Simulation summary

Task: estimate the r2SCAN-D4//ωB97X-D3(BJ) result for the gas-phase dissociative electron attachment e⁻ + TiCp(OH)2 → TiCp(OH) + OH⁻ (remark: not checked against measurements).
Answer: thermochemical threshold at 0 K 3.29 eV

Task: estimate the PBE0-D3(BJ)//ωB97X-D3(BJ) result for the reaction TaH2F3(g) + e⁻ → TaHF3⁺(g) + H⁻(g) + e⁻ (remark: not checked against measurements).
Answer: thermochemical threshold at 0 K 9.79 eV

Task: estimate the B2GP-PLYP-D3(BJ)//ωB97X-D3(BJ) result for the gas-phase dissociative electron attachment e⁻ + WO2Cl → WO2⁻ + Cl (remark: not checked against measurements; spin-contaminated).
Answer: thermochemical threshold at 0 K 2.93 eV

Q: What does PBE0-D3(BJ)//ωB97X-D3(BJ) give for the gas-phase ion-pair formation e⁻ + IrCp(PF3) → IrCp⁺ + PF3⁻ + e⁻ (remark: not checked against measurements; a ground state's spin is unsure)?
A: The thermochemical threshold at 0 K is 9.59 eV.

Task: estimate the B2GP-PLYP-D3(BJ)//ωB97X-D3(BJ) result for the gas-phase dissociative ionization e⁻ + CH2(SiMe3)2 → (CH3)3SiCH2Si(CH2)(CH3)2 + H⁺ + 2 e⁻ (parent molecule: bis(trimethylsilyl)methane) (remark: not checked against measurements).
Answer: thermochemical threshold at 0 K 17.79 eV

Task: estimate the r2SCAN-D4//ωB97X-D3(BJ) result for the gas-phase dissociative electron attachment e⁻ + Hf(NMe2)2(NEtMe) → Hf(NMe2)2⁻ + NEtMe (remark: not checked against measurements).
Answer: thermochemical threshold at 0 K 3.65 eV

Task: estimate the PBE0-D3(BJ)//ωB97X-D3(BJ) result for the gas-phase dissociative electron attachment e⁻ + Rh(acac)(CO) → Rh(acac)⁻ + CO (acac: acetylacetonato) (remark: not checked against measurements; a ground state's spin is unsure).
Answer: thermochemical threshold at 0 K 1.76 eV

Q: What does B2GP-PLYP-D3(BJ)//ωB97X-D3(BJ) give for I⁺ fragment ion production via e⁻ + InOI → InO + I⁺ + 2e⁻ in the gas phase (remark: not checked against measurements)?
A: The thermochemical threshold at 0 K is 12.65 eV.

Q: What does ωB97M-V//ωB97X-D3(BJ) give for the gas-phase ion-pair formation e⁻ + GaMeI2 → GaMeI⁺ + I⁻ + e⁻ (remark: not checked against measurements)?
A: The thermochemical threshold at 0 K is 6.77 eV.

Q: What does B2GP-PLYP-D3(BJ)//ωB97X-D3(BJ) give for the gas-phase dissociative ionization e⁻ + nOctSH → CH3CH2CH2CH2CH2CH2CH2CH2⁺ (rearranged) + SH + 2 e⁻ (parent molecule: 1-octanethiol) (remark: not checked against measurements)?
A: The thermochemical threshold at 0 K is 9.86 eV.

Task: estimate the r2SCAN-D4//ωB97X-D3(BJ) result for the gas-phase ion-pair formation e⁻ + In(EtCp)Me → InMe⁺ + EtCp⁻ + e⁻ (remark: not checked against measurements).
Answer: thermochemical threshold at 0 K 6.88 eV

Q: What does B2GP-PLYP-D3(BJ)//ωB97X-D3(BJ) give for the gas-phase dissociative electron attachment e⁻ + In(OiPr)3 → In(OiPr)2⁻ + OiPr (remark: not checked against measurements)?
A: The thermochemical threshold at 0 K is 0.55 eV.

Q: What does B2GP-PLYP-D3(BJ)//ωB97X-D3(BJ) give for the gas-phase dissociative electron attachment e⁻ + MoCl(NMe2) → MoCl⁻ + NMe2 (remark: not checked against measurements; a ground state's spin is unsure)?
A: The thermochemical threshold at 0 K is 2.07 eV.

Q: What does r2SCAN-D4//ωB97X-D3(BJ) give for the gas-phase dissociative electron attachment e⁻ + Al(allyl)Me2 → Al(allyl)Me + CH3⁻ (remark: not checked against measurements)?
A: The thermochemical threshold at 0 K is 3.15 eV.

Q: What does CCSD(T)//ωB97X-D3(BJ) give for the gas-phase dissociative electron attachment e⁻ + Zr(OMe) → Zr + OCH3⁻ (remark: not checked against measurements; an atom's spin-orbit lowering may be too small)?
A: The thermochemical threshold at 0 K is 3.40 eV.

Task: estimate the CCSD(T)//ωB97X-D3(BJ) result for the gas-phase dissociative electron attachment e⁻ + InH2(SiMe3) → InH2⁻ + SiMe3 (remark: not checked against measurements).
Answer: thermochemical threshold at 0 K 1.28 eV

Task: estimate the CCSD(T)//ωB97X-D3(BJ) result for dissociative electron ionisation of isolated AsO2(OH) (products: AsO2, OH⁺, 2 e⁻) (remark: not checked against measurements).
Answer: thermochemical threshold at 0 K 16.20 eV

Q: What does r2SCAN-D4//ωB97X-D3(BJ) give for the gas-phase dissociative ionization e⁻ + MoCl4(PMe3) → MoCl3(PMe3) + Cl⁺ + 2 e⁻ (remark: not checked against measurements; a ground state's spin is unsure)?
A: The thermochemical threshold at 0 K is 16.55 eV.

Q: What does CCSD(T)//ωB97X-D3(BJ) give for the gas-phase DEA reaction HNO + e⁻ → NO + H⁻ (remark: not checked against measurements)?
A: The thermochemical threshold at 0 K is 1.28 eV.

Task: estimate the PBE0-D3(BJ)//ωB97X-D3(BJ) result for the gas-phase DEA reaction CHF2OCH3 + e⁻ → CH3OCHF + F⁻ (parent molecule: difluoromethyl methyl ether) (remark: not checked against measurements).
Answer: thermochemical threshold at 0 K 1.94 eV

Task: estimate the ωB97M-V//ωB97X-D3(BJ) result for the gas-phase dissociative electron attachment e⁻ + Co(C2Me2)(CO)(NO) → Co(C2Me2)(NO)⁻ + CO (C2Me2: 2-butyne) (remark: not checked against measurements; spin-contaminated).
Answer: thermochemical threshold at 0 K 0.13 eV

Q: What does PBE0-D3(BJ)//ωB97X-D3(BJ) give for the gas-phase dissociative electron attachment e⁻ + ZrCp(NH2) → Zr(NH2)⁻ + Cp (remark: not checked against measurements)?
A: The thermochemical threshold at 0 K is 4.08 eV.

Task: estimate the CCSD(T)//ωB97X-D3(BJ) result for the gas-phase dissociative electron attachment e⁻ + CHBr → CH⁻ + Br (remark: not checked against measurements; a ground state's spin is unsure; spin-contaminated).
Answer: thermochemical threshold at 0 K 2.07 eV

Q: What does CCSD(T)//ωB97X-D3(BJ) give for gas-phase negative ion formation via e⁻ + GeClBr → GeCl⁻ + Br (remark: not checked against measurements)?
A: The thermochemical threshold at 0 K is 2.11 eV.

Task: estimate the r2SCAN-D4//ωB97X-D3(BJ) result for F⁺ fragment ion production via e⁻ + BrF2 → BrF + F⁺ + 2e⁻ in the gas phase (remark: not checked against measurements).
Answer: thermochemical threshold at 0 K 19.24 eV

Task: estimate the ωB97M-V//ωB97X-D3(BJ) result for the gas-phase dissociative ionization e⁻ + GeMe3(OMe) → GeMe3 + OCH3⁺ (rearranged) + 2 e⁻ (remark: not checked against measurements).
Answer: thermochemical threshold at 0 K 11.14 eV

Q: What does ωB97M-V//ωB97X-D3(BJ) give for the gas-phase dissociative ionization e⁻ + RhCl(NH2) → RhCl + NH2⁺ + 2 e⁻ (remark: not checked against measurements; a ground state's spin is unsure)?
A: The thermochemical threshold at 0 K is 13.48 eV.

Task: estimate the r2SCAN-D4//ωB97X-D3(BJ) result for the gas-phase ion-pair formation e⁻ + AlCpH → AlCp⁺ + H⁻ + e⁻ (remark: not checked against measurements).
Answer: thermochemical threshold at 0 K 8.05 eV

Task: estimate the B2GP-PLYP-D3(BJ)//ωB97X-D3(BJ) result for the gas-phase ion-pair formation e⁻ + Ti(OiPr)2 → Ti(OiPr)⁺ + OiPr⁻ + e⁻ (remark: not checked against measurements).
Answer: thermochemical threshold at 0 K 9.27 eV

Task: estimate the ωB97M-V//ωB97X-D3(BJ) result for the Y⁺ + OH⁻ ion-pair channel in electron collisions with gas-phase Y(OH) (remark: not checked against measurements; a ground state's spin is unsure; spin-contaminated).
Answer: thermochemical threshold at 0 K 10.04 eV

Q: What does r2SCAN-D4//ωB97X-D3(BJ) give for electron-impact ion-pair formation of Hf⁺ and F⁻ from gas-phase HfF (remark: not checked against measurements; includes a large, rough spin-orbit shift; an atom's spin-orbit lowering may be too small)?
A: The thermochemical threshold at 0 K is 10.16 eV.

Task: estimate the PBE0-D3(BJ)//ωB97X-D3(BJ) result for Zr(OH)3⁻ formation through loss of neutral OH in DEA to gaseous Zr(OH)4 (remark: not checked against measurements).
Answer: thermochemical threshold at 0 K 5.01 eV